[DFT (r2SCAN)] PuSc2Na3S6 in #12: effective electron mass at 7° to the a direction = 20 m_0, electron effective mass along b = 21 m_0
[DFT (r2SCAN)] zinc tantalate in #44: electron effective mass along b = 0.63 m_0, electron mass parallel to the a-axis = 0.97 m_0, m_e*[001] = 1.1 m_0
[DFT (r2SCAN)] Cu4Na2S3 in #12: electron m* at 19° relative to [10−1] = 0.32 m_0, electron effective mass along b = 0.49 m_0, electron m* at 7° relative to [101] = 0.71 m_0
[DFT (r2SCAN)] Zn3YAs3 in #62: m_e*[001] = 0.22 m_0, electron effective mass along b = 0.28 m_0, electron mass parallel to the a-axis = 0.52 m_0
[DFT (r2SCAN)] LiCuVO4 in Imma: electron mass parallel to the a-axis = 3.7 m_0
[DFT (r2SCAN)] RhNa3H4 in #63: electron mass parallel to the a-axis = 0.17 m_0, electron effective mass along b = 0.88 m_0, m_e*[001] = 1.1 m_0
[r2SCAN+U] BaVP2O8 in #12: electron mass parallel to the a-axis = 2.5 m_0, electron effective mass along b = 6.1 m_0
[r2SCAN+rVV10] BeK2Rb2As2 in #166: electron eff. mass (ab plane) = 0.29 m_0, m_e*[001] = 0.30 m_0
[r2SCAN+rVV10] RbErZnS3 in Cmcm: electron mass parallel to the a-axis = 0.30 m_0, m_e*[001] = 1.4 m_0, electron effective mass along b = 1.4 m_0
[DFT (r2SCAN)] ScLiS2 in #166: electron eff. mass (ab plane) = 0.55 m_0, m_e*[001] = 0.81 m_0
[DFT (r2SCAN)] ordered Mg0.5Zn0.5O in #156: electron eff. mass (ab plane) = 0.30 m_0, m_e*[001] = 0.28 m_0
[DFT (r2SCAN)] CaTl2F8 in #12: electron m* at 4° relative to [10−1] = 0.54 m_0, electron effective mass along b = 0.59 m_0, electron effective mass at 23° from the normal to the ab plane = 0.82 m_0
[r2SCAN+rVV10] PbCs2O2 in #2: electron m* at 23° relative to [1−1−1] = 0.45 m_0, electron m* at 15° relative to [101] = 1.0 m_0, electron m* at 14° relative to [11−1] = 1.7 m_0
[DFT (r2SCAN)] SnAuLa3S7 in #173: electron eff. mass (ab plane) = 1.7 m_0, m_e*[001] = 0.85 m_0
[r2SCAN+rVV10] Rb3SbH2 in #2: electron effective mass along a direction 11° from [001] = 0.32 m_0, effective mass of electrons (10° from the normal to the a–c plane) = 0.36 m_0, effective electron mass at 5° to the a direction = 0.94 m_0
[r2SCAN+U] MnGeO4 in #109: electron eff. mass (ab plane) = 0.72 m_0, m_e*[001] = 11 m_0